Calculated properties

According to Meep, on r2SCAN, NiWB$_{2}$ (Pmma, No. 51) has a dense-line contrast of the mask of 96.7 % and a two-pitch best-focus delta of the mask of 5.4 nm.

According to Meep, on r2SCAN, Ta2ReB2 (P4/mbm) has a dense-line contrast of the mask of 94.8 % and a two-pitch best-focus delta of the mask of 6.2 nm.

According to Meep, on r2SCAN, Ir$_{2}$BaSi$_{2}$ (P2$_{1}$/c, No. 14) has a dense-line contrast of the mask of 97.9 % and a two-pitch best-focus delta of the mask of 5.7 nm.

According to Meep, on r2SCAN+rVV10, GaTaOs$_{2}$ (Fm$\bar{3}$m, No. 225) has a dense-line contrast of the mask of 92.0 % and a two-pitch best-focus delta of the mask of 7.9 nm.

At the Meep, on r2SCAN level, OsReB$_{4}$ (Amm2, No. 38) shows a dense-line contrast of the mask of 96.5 % and a two-pitch best-focus delta of the mask of 5.5 nm.

At the Meep, on r2SCAN level, Ir$_{4}$BaSi$_{4}$ (I4/m, No. 87) shows a dense-line contrast of the mask of 97.6 % and a two-pitch best-focus delta of the mask of 5.7 nm.

According to Meep, on r2SCAN, Ir$_{6}$TaHfB$_{8}$ (P$\bar{6}$, No. 174) has a dense-line contrast of the mask of 97.2 % and a two-pitch best-focus delta of the mask of 5.7 nm.

At the Meep, on r2SCAN level, La7Y2BiP6S2 (R-3) shows a dense-line contrast of the mask of 95.9 % and a two-pitch best-focus delta of the mask of 5.6 nm.

According to Meep, on r2SCAN, IrWB$_{4}$ (P$\bar{6}$m2, No. 187) has a dense-line contrast of the mask of 97.1 % and a two-pitch best-focus delta of the mask of 5.5 nm.

According to Meep, on r2SCAN, LuHfPt2Sn2 (I-42d) has a dense-line contrast of the mask of 94.1 % and a two-pitch best-focus delta of the mask of 6.2 nm.

At the Meep, on r2SCAN level, OsIr (Pmma) shows a dense-line contrast of the mask of 91.0 % and a two-pitch best-focus delta of the mask of 13.1 nm.

According to Meep, on r2SCAN, Sr2LaCu3O7 (Pmmm) has a dense-line contrast of the mask of 99.9 % and a two-pitch best-focus delta of the mask of 16.5 nm.